Al2Ru (space group No. 70), iron-for-aluminum substitution (Fe_Al), 1/32 substitution by HSE06 => energy of substitution 1.70 eV
TiZrHf4S2Se10 (space group No. 1) by r²SCAN+D3(BJ) (remark: doubtful) => electron effective mass 0.58 m_e
TlNO2(10-10) surface (space group No. 152), 11.1 Å slab by r2SCAN => surface energy γ 0.14 J m-2
Cr23C6 (space group No. 225) by HSE06 => heat of formation 0.78 eV atom⁻¹; vs measured: formation enthalpy = -87.2 kcal/mol, or -0.13 eV/atom (298 K)
TaWS3Se (space group Cm), sheet, 3 layers by HSE06+D3(BJ) => calculated VBM–CBM gap 0.00 eV
CaAl2O4 (space group P21/m), Ti substituting for Ca, 1 in 4 by r²SCANh (remark: doubtful) => calculated maximum gap around the Fermi energy 3.275 eV
CoC14N2H18O5 (space group No. 6), chlorine-for-oxygen substitution (Cl_O) (site 1 of 5), 1/5 substitution by HSE06 (remark: doubtful) => calculated maximum gap around the Fermi energy 1.780 eV
BiGaZn(110) surface (space group No. 216), 18.6 Å slab by r2SCAN => ionisation energy 4.18 eV
AlCu3Ca2Ge4 (space group No. 115), gallium-for-germanium substitution (Ga_Ge) (site 2 of 3), doped with 5% gallium by PBEsol => average DOS within approximately ±0.4 eV of the Fermi level 0.271 states/eV per atom
Bi2Sr2O2S3 (space group No. 12), phosphorus-for-oxygen substitution (P_O), 1/6 substitution by PBEsol => total magnetization of the cell 1 Bohr magnetons, highest spin moment of any atom 0.462 Bohr magnetons
GaZrSe(100) surface (space group No. 129), 9.1 Å slab by v2-sregTM => work function φ 4.27 eV
Al3GaIn2As6 (space group No. 1), germanium-for-gallium substitution (Ge_Ga), 1/4 substitution by PBEsol (remark: doubtful) => energy of substitution 1.18 eV
rhombohedral perovskite AlBiO3, platinum-for-aluminum substitution (Pt_Al), 1/8 substitution by r²SCAN+D3(BJ) => energy of substitution 9.40 eV
Ba8Ca (space group I4/mmm), (100) surface, 6.4 Å film by r2SCAN => work function φ 2.35 eV
LuYO3 (space group No. 161) by SevenNet-0+D3(BJ) (machine-learned potential) => mean atomic volume 14.0 Å³/atom
Ag2CuSc3Se6 (space group No. 162) by MACE-MPA-0 (machine-learned potential) => elastic-constant Debye temperature TD 194.9 K
Bi2BaO6 (space group No. 162), phosphorus-for-oxygen substitution (P_O), 1/18 substitution by r2SCAN => energy of substitution 1.99 eV
Ni8Sn2Sb (space group Immm), (001) surface, 5.5 Å film by r2SCAN => average DOS within approximately ±0.2 eV of the Fermi level 0.792 states/eV per atom
Sn6AuPd3(11-20) surface (space group No. 166), 6.6 Å slab by r²SCAN+SOC (remark: doubtful: it includes the strain energy of another functional's geometry) => surface energy γ 0.73 J m-2
ZrBrCl (space group No. 160), 2D form, 3L by r2SCAN (remark: doubtful) => electron affinity χ 3.72 eV
Sn3HfS5Se3 (space group No. 6), neutral selenium vacancy (V_Se) (next to 1 Hf and 2 Sn), 36-atom cell, μi = μi(pure element) by optB88-vdW (remark: doubtful: it includes the strain energy of another functional's geometry) => formation energy E_f 1.45 eV
Al4Nb2Y (space group No. 139) by HISS (remark: doubtful: the average over energy may be far from the value at the Fermi level itself, and can even change the other way) => average DOS within approximately ±0.4 eV of the Fermi level 0.367 states/eV per atom
Sn3Pt4MgCa2 (space group No. 115), neutral native tin interstitial (Sn_i), 30-atom cell, μi = μi(pure element) by PBEsol => formation energy E_f 1.65 eV
Ag5IrCa6 (space group No. 12), platinum-for-silver substitution (Pt_Ag) (next to 8 Ca), 1/15 substitution by LDA (remark: doubtful: it includes the strain energy of another functional's geometry) => energy of substitution -1.28 eV